DFT results

orthorhombic Rb3Se2Te2V (Fmm2, #42); r2SCAN+rVV10; DOS effective mass m_d* of the conduction band 1.3 mₑ; effective density of states at the conduction band edge at 300 K 3.7e+19 cm^-3; ΔE to next CB 0.10 eV; hole mass 1.0 mₑ; effective hole mass for density of states calculations 1.1 mₑ; effective DOS N_v (T = 300 K) 3.1e+19 cm^-3
tetragonal Au3La2PtZn4 (P-4m2, #115); DFT-r2SCAN; CIELAB lightness L* 82; a* (CIELAB colour) 0.00; b* coordinate in CIELAB colour space 1; C*_ab 1
orthorhombic TcZr3 (Immm, #71); DFT-r2SCAN; mean atoms-in-molecules (AIM) basin volume for Zr 18.4 Å^3; mean atoms-in-molecules (AIM) basin volume for Tc 27.0 Å^3
C13H13N5O6 (P-1); r2SCAN+rVV10 shifted to the HSE06 gap; static refractive index n(0) 1.83; high-frequency dielectric constant 3.34; optical constant n at 589 nm 1.94; long-wavelength birefringence 0.498; birefringence (λ = 589 nm) 0.690; E_onset (direct absorption, α = 1/μm) 3.12 eV
triclinic Au2F6Pd (P-1, #2); r2SCAN+rVV10; elastic constant C24 4.5 GPa; elastic constant C25 -8.4 GPa; elastic constant C26 0.4 GPa; elastic constant C34 11.2 GPa; elastic constant C35 -27.1 GPa; elastic constant C36 -14.7 GPa
HgSb2S4 (C2/m); r2SCAN+rVV10 shifted to the HSE06 gap; calculated absorption onset relative to the band gap 0.48 eV; E_onset (direct absorption, α = 10/μm) 2.43 eV; α_direct at λ = 589 nm 0.32 per μm; ideal solar cell efficiency η (thickness L = 0.5 μm, direct absorption) 15.2 %
rhombohedral Au4CaInSc2 (R-3m, #166); DFT-r2SCAN; spectral width of the indefinite-permittivity range 0.00 eV; mean interband ε″ (800–2500 nm) 52
Y3Cu2Sn4 (C2/m); DFT-r2SCAN; elastic constant C46 3.1 GPa
tetragonal Br5CdK2Rb (I4/mcm, #140); r2SCAN+rVV10; splitting of the top two valence bands 0.11 eV
C10H13NO4 (P-1); r2SCAN+rVV10; calculated energy band gap 3.83 eV
orthorhombic BaCu2S3 (Immm, #71); DFT-r2SCAN; ratio of absorption cross-section to particle volume for a small sphere suspended in water at wavelengths of 400 to 700 nm 24 μm²/μm³; ratio of absorption cross-section to particle volume for a small sphere suspended in water at wavelengths of 700 to 1350 nm 13 μm²/μm³
monoclinic AuLi3Mg2O6 (C2/m, #12); r2SCAN shifted to the HSE06 gap; E_onset (direct absorption, α = 1/μm) 3.92 eV; calculated absorption onset relative to the band gap 0.35 eV; E_onset (direct absorption, α = 10/μm) 4.07 eV; α_direct at λ = 589 nm 0.00 per μm; ideal solar cell efficiency η (thickness L = 0.5 μm, direct absorption) 0.1 %